DFT results

Si(100)-(2×1) with one F on each dimer atom and adsorbed Si2H6, non-dissociative adsorption, θ = 0.85 nm⁻² by r2SCAN+rVV10 (remark: not checked against measurements; at best metastable, as a reacted form is lower in r2SCAN+rVV10) → ΔE_ads (negative means binding) -0.39 eV
amorphous InZnO_x (In/Zn = 5/1), In atom (bonded to 5 O; 2.85 Å from the defect) at interstitial H (charge -1; as a hydroxyl; nearest metals In at 2.4 Å, In at 2.7 Å, In at 2.7 Å, In at 2.7 Å and In at 2.8 Å) by HSE06 on r2SCAN geometries (remark: such values missed their lab check, which had only other elements; a learned potential made the glass; it may ionize in a larger cell; metals trap two of the electrons, and in HSE06 such forms are almost never as stable as charge +1) → ¹¹⁵In quadrupolar coupling constant C_Q 176 MHz